Simulation summary

At the HSE06 level, the (11-20) surface of Ir2Co3Ag (P3m1) (5.3 Å film) (remark: doubtful: the run may have ended in a false, metastable or unconverged electronic or spin state) shows a density of states within about 0.2 eV of the Fermi energy of 0.349 states/eV per atom and a spin polarization around the Fermi energy of -29.05 %. According to optPBE-vdW, a neutral carbon vacancy (V_C) in C1 Ge5 Si2 (Cmm2) (32 atoms per supercell) (remark: doubtful: a label or description may not fit the structure that was computed) has a density of states within about 0.4 eV of the Fermi energy of 0.198 states/eV per atom. According to HSE06, a neutral N vacancy in Ca2IrCuN (P4/mmm) (30-atom cell) has a density of states within about 0.4 eV of the Fermi energy of 0.289 states/eV per atom. According to r2SCAN, a phosphorus-for-arsenic substitution (P_As) in As1 Pd1 Ru1 (F-43m) (1 of 16 replaced) has an a of 5.735 Å, a ⟨d⟩ from the doped site to its 8 NNs of 2.426 Å and a lattice volume change on a per-atom basis of -0.583 %.